Calculated properties

compound, symmetry, case, theory, remark, result
"hydroxylated anatase TiO2(001), with 4.7 terminal OH per nm²", -, "reaction O-H* + O-Ti(OH)3* → (O)2Ti(OH)2* + H2O (condensation; following O-H* + TiCl4 → O-TiCl3* + HCl and then O-TiCl3* + H2O → O-TiCl2(OH)* + HCl and then O-TiCl2(OH)* + H2O → O-TiCl(OH)2* + HCl and then O-TiCl(OH)2* + H2O → O-Ti(OH)3* + HCl; the grafted Ti is bonded to two O of the surface), 1.28 nm² cell", ωB97M-V//r2SCAN+rVV10, not checked against measurements, E_a 0.51 eV; backward barrier from the adsorbed products 0.14 eV
(-111) facet of monoclinic HfO2 hydroxylated to 2.3 terminal and 2.3 bridging OH sites per nm², -, "band of the O-H stretch of hydrogen-bonded OH bonded to two Hf (the lower in wavenumber of 2 such; one mode per cell) at the reacting site after the step O-H* + O-Hf(OH)3* → (O)2Hf(OH)2* + H2O (earlier: HfCl4 binds at O-H and loses Cl as HCl, then H2O replaces the grafted group's Cl with OH, releasing HCl (three times)), 1.3 nm² supercell", rev-vdW-DF2, not checked against measurements; the product may have lower forms, I_IR per cell (E ⊥ surface) 27 km/mol
alpha-cristobalite SiO2 (101) surface carrying 4.9 × 10¹⁴ single silanols/cm², -, "band of the rock of CH3 bonded to Si (mixed with the antisymmetric Si-C stretch of CH3 bonded to Si; the 2nd highest in wavenumber of 3 such; 2 modes per cell) at the reacting site after the step O-H* + SiMe3(NMe2) → O-SiMe3* + HNMe2, 1.6 nm² supercell", r2SCAN+rVV10, not checked against measurements; the product may have lower forms, I_IR per cell (E ⊥ surface) 1.3 km/mol
(0001) surface of β-Si3N4 bearing 6.0 NH2 and 6.0 NH per square nanometer, -, "band of the symmetric N-H stretch of NH2 bonded to Hf (the higher in wavenumber of 2 such; one mode per cell) at the reacting site before the step N-HfCl(NH2)2* + NH3 → N-Hf(NH2)3* + HCl (earlier: HfCl4 binds at N-H and loses Cl as HCl, then NH3 replaces the grafted group's Cl with NH2, releasing HCl (twice)), 1.5 nm² supercell", PBEsol, -, average bond length for the stretching mode 1.023 Å
reaction Ru(Me-amd)2(CO)2* → Ru(Me-amd)(CO)2* + Me-amd* on Ru(10-15) precovered with 11.8 H per nm², -, "1.69 nm² cell, Me-amd: N,N'-dimethylacetamidinate", RPBE//rev-vdW-DF2, "an adsorbed state may be short-lived; the barrier may be far too high, as the path may not begin at the reactant's lowest pose; the saddle has no imaginary mode on a rigid slab", barrier height from the adsorbed reactant to the transition state 0.40 eV
"rock salt-type GaN:Be,Ti (4.17% Be, 4.17% Ti, relative to all cations)", -, "no applied stress, one SQS realization with cell contents Ga44Be2Ti2N48", r2SCAN, the same calculation in r2SCAN+rVV10 missed its lab check, energy above the wurtzite phase 875.2 meV per formula unit
H* on Si-terminated Mo3Si(110) with O preadsorbed at a coverage of 5.9 nm⁻², -, 1.35 nm² surface supercell, rev-vdW-DF2, -, nearest-neighbour H_ads–Si_surf distance 1.51 Å
amorphous 3:1:1 indium-gallium-zinc oxide, -, "O atom (bonded to 3 In and 1 Zn; 3.21 Å from the defect) at interstitial H (charge -1; as a hydroxyl; nearest metals Zn at 2.6 Å, In at 2.9 Å, In at 2.9 Å, Ga at 3.0 Å and In at 3.1 Å)", LAK on r2SCAN geometries, "such values missed their lab check; a learned potential made the glass; it may ionize in a larger cell; metals trap two of the electrons, and in HSE06 such forms are almost never as stable as charge +1", nuclear quadrupole coupling constant C_Q of ¹⁷O 1.42 MHz
the reaction HCHO* → HCO* + H* on Ir(111) precovered with 2.9 CH2CHCH2 per nm², -, 1.03 nm² cell, r2SCAN+rVV10//rev-vdW-DF2, the same calculation in rev-vdW-DF2 missed its lab check on clean surfaces' barriers; any barrier to entering the layer is left out; the saddle is mainly another motion than the bond's breaking, transition-state energy relative to the gas-phase reactant -1.21 eV
4H-SiC, No. 186, "substitutional Ti on the Si site complexed with a C interstitial, 4H polytype, charge +1, spin 1/2, on the quasi-cubic site of Si, about Cs symmetry, nucleus: C with 3 Si at 1.84 to 1.86 Å and 1 Ti at 2.02 Å, 2.89 Å from the atom with the most spin", HSE06, this charge is never the stable one, smallest-magnitude principal value of the ¹³C hyperfine tensor -1.69 MHz; intermediate-magnitude principal value of the ¹³C hyperfine tensor -1.83 MHz; largest-magnitude principal value of the ¹³C hyperfine tensor 15.1 MHz; core contribution to A_iso(¹³C) -4.69 MHz
zinc-blende SiGe, F-43m, "Fe on Si's site, an ordered alloy, charge -2, spin 2, about Td symmetry, nucleus: Ge with 4 Si at 2.39 to 2.40 Å, 6.06 Å from the atom with the most spin, mean of 12 alike", r2SCAN on HSE06 geometries, the isotropic part lacks core polarization, ⁷³Ge isotropic HF parameter a -0.99 MHz; ⁷³Ge axial hyperfine parameter b (defined by A∥ = a + 2b) -0.28 MHz
the reaction CHCCHCC* → CCCHCC* + H* on Al/Co-terminated CoAl(110) precovered with 4.4 O per nm², -, 0.91 nm² cell, r2SCAN+rVV10//rev-vdW-DF2, not checked against measurements; the energy of spin polarization is rev-vdW-DF2's; the layer rearranges into a lower form than its reference; the slab's lower magnetic state isn't used, reaction energy for separately adsorbed reactants and products -0.50 eV